First-principles data

tetragonal TlSrHfTaO₆ in P4/nmm, temperature: 300
functional: HSE06 hybrid DFT
lattice thermal conductivity along c at 300 K by the Boltzmann equation in HSE06: 3.07 W/(m K)

monoclinic discandium trisulfide in C2/m, temperature: 300
functional: HSE06 hybrid DFT
lattice thermal conductivity along c at 300 K by the Boltzmann equation in HSE06: 4.49 W/(m K)

GaGeCN in R3m, temperature: 300, grain: 20
functional: HSE06 hybrid DFT
lattice thermal conductivity along c at 300 K by the Boltzmann equation in HSE06: 156.65 W/(m K)

trigonal HfSi₂As₂S₂ in P3̄m1, temperature: 300
functional: HSE06+D3
lattice thermal conductivity along c at 300 K by the Boltzmann equation in HSE06: 2.10 W/(m K)

rhombohedral MgAl₁₀O₁₆ in R3m, temperature: 300, grain: 20
functional: HSE06 hybrid DFT
lattice thermal conductivity along c at 300 K by the Boltzmann equation in HSE06: 24.74 W/(m K)

cubic TaPtAl in F4̄3m, temperature: 300
functional: HSE06 hybrid DFT
lattice thermal conductivity along c at 300 K by the Boltzmann equation in HSE06: 62.39 W/(m K)

Al2TiO5 in Cc, temperature: 300
functional: HSE06 hybrid DFT
lattice thermal conductivity along c at 300 K by the Boltzmann equation in HSE06: 11.54 W/(m K)
experimental value: Al2TiO5 (tialite, Cmcm): thermal conductivity = 2 W/(m K) (ceramic, sintered at 1500 C, density only 2.9-3.0 g/cm3)

trigonal NaGa₃N₃H in P3m1, temperature: 300
functional: HSE06 hybrid DFT
lattice thermal conductivity along c at 300 K by the Boltzmann equation in HSE06: 6.62 W/(m K)

cubic ordered Mg₀.₇₅Cd₀.₂₅Se in P4̄3m, temperature: 300
functional: HSE06 hybrid DFT
lattice thermal conductivity along c at 300 K by the Boltzmann equation in HSE06: 9.60 W/(m K)

trigonal HfMo₃O₈ in P3m1, temperature: 300
functional: HSE06 hybrid DFT
lattice thermal conductivity along c at 300 K by the Boltzmann equation in HSE06: 11.18 W/(m K)

tetragonal Be₂NiO₃ in P4̄m2, temperature: 300
functional: HSE06 hybrid DFT
lattice thermal conductivity along c at 300 K by the Boltzmann equation in HSE06: 41.66 W/(m K)

GaAsO4 in I41md, temperature: 300
functional: HSE06 hybrid DFT
lattice thermal conductivity along c at 300 K by the Boltzmann equation in HSE06: 19.03 W/(m K)